Calculated properties

crystal & symmetry & case & method & remark & result \\
\hline
amorphous In-Ga-Zn-O (In:Ga:Zn = 4:2:3) & - & O atom (bonded to 1 Ga and 3 Zn; 3.11 Å from the defect) at an O vacancy holding one H (charge +1; as H on metal; the missing O was bonded to 1 In, 1 Ga and 2 Zn; nearest metals Zn at 1.9 Å, Zn at 2.0 Å, Ga at 2.9 Å, Ga at 3.0 Å and In at 3.7 Å) & LAK on r2SCAN geometries & such values missed their lab check; a learned potential made the glass; includes a lasting rearrangement of the glass & oxygen-17 quadrupolar coupling C_Q 4.65 MHz \\
α-Si3N4 & P31c & La on Si's site, on the 6c site with 4 N neighbours at a mean 1.74 Å & DFT-HSE06 & not checked against measurements & zero-phonon energy for electron capture at a centre of charge 0 3.87 eV; E$_{rel}$ (e⁻ capture at q = 0) 1.00 eV; mean phonon energy of the q → q − 1 electron-capture transition with q = 0 91 meV; lower bound on the Huang–Rhys factor S for electron capture in charge state 0 11.0; classical ΔE$_{b}$ for nonradiative electron capture at charge 0 2.05 eV; E$_{em}$ (radiative e⁻ capture, initial charge 0) 2.87 eV \\
ZrO$_{2}$, tetragonal, S.G. P42/nmc, cation sites 6.25% Y and 6.25% Ta & - & ε$_{xx}$ = ε$_{yy}$ = -2% referred to the polar phase's (001) plane, this phase's own lowest-energy orientation, one SQS realization, Zr$_{28}$Y$_{2}$Ta$_{2}$O$_{64}$ & r2SCAN+rVV10 & not checked against measurements & shortest axis of the pseudocubic unit cell 4.967 Å; length of the middle pseudocubic axis 5.168 Å; max(a$_{pc}$, b$_{pc}$, c$_{pc}$) 5.217 Å \\
electron-induced loss of a singly charged chlorine cation from gas-phase Se(SiH$_{3}$)Cl leaving neutral Se(SiH$_{3}$) and 2 free electrons & - & - & CCSD(T)//ωB97X-D3(BJ) & not checked against measurements & thermodynamic threshold energy at 0 K 15.40 eV \\
SiBr4 adsorbed on Si-terminated Mo3Si(110) & - & - & optB88-vdW//rev-vdW-DF2 & the same calculation in rev-vdW-DF2 missed its lab check on binding energies & harmonic ΔG$_{ads}$ at 200 °C, 10 Pa 0.54 eV; harmonic ΔG$_{ads}$ at 300 °C, 10 Pa 0.79 eV; harmonic ΔG$_{ads}$ at 400 °C, 10 Pa 1.03 eV \\
m-Hf$_{0.5}$Zr$_{0.5}$O$_{2}$ ($\bar{1}$01) slab in vacuum (P21/c, 8 cation layers) & - & alternating Hf/Zr planes, under +3% in-plane biaxial strain, no adsorbates & r2SCAN+rVV10 & not checked against measurements & magnitude of the in-plane cation–anion polar displacement at the film center 0.046 Å; out-of-plane polar displacement of cations relative to anions at the film centre (magnitude) 0.000 Å \\
CH$_{2}$C(O)CHC(O)O adsorbed on the Cu(111) surface & - & - & rev-vdW-DF2 & this method missed its lab check & formation energy relative to CH$_{4}$(g), H$_{2}$O(g) and H$_{2}$(g) 6.00 eV \\
the gas-phase dissociation IrH(PF3) → Ir(PF3) + H & - & - & B2GP-PLYP-D3(BJ)//ωB97X-D3(BJ) & not checked against measurements; includes a large, rough spin-orbit shift & BDE(0 K) 2.71 eV \\
a-Si$_{2}$N$_{2}$O with mixed termination (1.7 NH$_{2}$ + 3.4 OH + 3.4 NH per nm²) & - & reaction GeH4 → GeH3* + H* (with the H going to the surface's N or O, opening one of the surface's Si-N bonds), 1.18 nm² supercell, gas pressure 10 Pa & transition-state theory on optB88-vdW//r2SCAN+rVV10 & r2SCAN+rVV10 missed its lab check on sticking probabilities; an unconfirmed saddle; its edge-sharing tetrahedra may be unusually reactive; one patch of a glass that a learned potential made; the product can fall back, so it assumes a further step that takes 1 s; the slab has a lower form; with estimated vibrations & common logarithm of the net per-site reaction rate in s⁻¹ at 150 °C, competition from other reactions ignored -15.4; common logarithm of the net per-site reaction rate in s⁻¹ at 250 °C, competition from other reactions ignored -12.2; common logarithm of the net per-site reaction rate in s⁻¹ at 350 °C, competition from other reactions ignored -10.8; common logarithm of the net per-site reaction rate in s⁻¹ at 450 °C, competition from other reactions ignored -11.0 \\
an isolated pair of neutral Sr and Nb atoms & - & lowest electronic state found, spin-unrestricted & scalar-relativistic ωB97M-V & unlike r2SCAN's & N↑ − N↓ at 1 Å separation 1; N↑ − N↓ at 1.8 Å separation 1; N↑ − N↓ at 2 Å separation 1 \\
reaction cyclo[CH(SiCl)CHCHCHCH]* → cyclo[CH(Si)CHCHCHCH]* + Cl* on Ni/Si-terminated NiSi(010) (axes b < a < c) & - & - & harmonic transition-state theory on rev-vdW-DF2 & this method missed its lab check on barriers; a lower minimum than the products' lies just after the saddle & log10(k$_{rev}$/s⁻¹) at 300 °C, per site at unit coverages 12.3 \\
amorphous In-Zn oxide (In:Zn = 5:1) & - & O atom (bonded to 3 In and 1 Zn; 3.11 Å from the defect) at interstitial H (charge -1; as H on metal; nearest metals In at 1.9 Å, In at 2.3 Å, Zn at 2.6 Å, Zn at 2.9 Å and In at 3.2 Å) & HSE06 on r2SCAN geometries & such values missed their lab check; a learned potential made the glass; usually not the lowest form at this charge; the sign means little, as η is near 1 & oxygen-17 quadrupolar coupling C_Q -1.56 MHz \\
cubic CoSi (cobalt monosilicide) & P2$_{1}$3 & freestanding 0.66-nm-thick (100)-oriented thin film, 12 atomic planes, top and bottom Co/Si-terminated and truncated 0.87 Å above the next Co/Si plane, ordered H adatoms on the top face at a coverage of 5.2 nm⁻², 300 K, in-plane transport along the better-conducting <100> axis & RPBE on rescaled r2SCAN geometries & not checked against measurements & Sharvin conductance per unit width 3.02 G₀/nm; area-normalized ballistic conductance 0.351 ×10¹⁵ S/m²; ballistic conductance per unit area normalised by its bulk value 4.65; bulk-normalized conductivity (CRTA, same τ as bulk) 4.96; ratio of majority-spin to total ballistic conductance 55 % \\
an isolated pair of neutral He and Cu atoms & - & lowest electronic state found, classical scattering by the repulsive part of the potential, by centre-of-mass energy & scalar-relativistic MP2 & not checked against measurements & MTCS at 100 eV 1.16 Å²; MTCS at 300 eV 0.561 Å²; MTCS at 1000 eV 0.225 Å²; MTCS at 3000 eV 0.0811 Å² \\
amorphous In-Ga-Zn oxide (In:Ga:Zn = 1:2:1) & - & - & HISS & a learned potential made the glass; larger cells give narrower gaps & calculated E$_{g}$ with tail states 3.67 eV \\
alpha-alumina & - & substitutional Be impurity at the Al site (Be$_{\mathrm{Al}}$), charge state -1, off-center Be, free-carrier scattering neglected, defect concentration 1×10²⁰ cm⁻³ & HSE06 (partly with r2SCAN force constants) + T-matrix and Boltzmann transport & the same calculation in r2SCAN missed its lab check on dopants that give free carriers; the defect's scattering is probably a little low & mean phonon-defect scattering rate τ⁻¹ at 2 THz from the force-constant perturbation V$_{K}$ alone 0.25 ns⁻¹; mean phonon-defect scattering rate τ⁻¹ at 3 THz from the force-constant perturbation V$_{K}$ alone 1.8 ns⁻¹; mean phonon-defect scattering rate τ⁻¹ at 4 THz from the force-constant perturbation V$_{K}$ alone 66 ns⁻¹; mean phonon-defect scattering rate τ⁻¹ at 6 THz from the force-constant perturbation V$_{K}$ alone 42 ns⁻¹; mean phonon-defect scattering rate τ⁻¹ at 8 THz from the force-constant perturbation V$_{K}$ alone 65 ns⁻¹; mean phonon-defect scattering rate τ⁻¹ at 12 THz from the force-constant perturbation V$_{K}$ alone 94 ns⁻¹ \\